Calculated properties

We ran HSE06 on C at an interstitial site paired with a substitutional C dopant in diamond cubic elemental silicon (in its lowest form at each charge) (remark: the spin is unsure; a charge isn't stable at this strain) and found that its (0/-1) transition level above the valence band maximum under -2% biaxial (001) in-plane strain, for the lowest-energy orientation is 0.891 eV and its (0/-1) transition level above the valence band maximum under +2% biaxial (001) in-plane strain, for the lowest-energy orientation is 0.813 eV.